DFT results

ordered Ge₀.₅Si₀.₅O₂ (Cmmm), (010) surface plane, slab thickness = 12.3 Å / HSE06@PBE / calculated band gap: 4.06 eV